Calculated properties

Compound & Space group & Functional & Remark & Energy relative to the Pm order [meV/atom] \\
\hline
MnFe5CoGe & Cm, No. 8 & HSE06 & doubtful: it includes the strain energy of another functional's geometry & 46.60 \\
Co3RuNi4Si4 & Cm, No. 8 & r2SCAN+rVV10 & doubtful: it includes the strain energy of another functional's geometry & 2.092 \\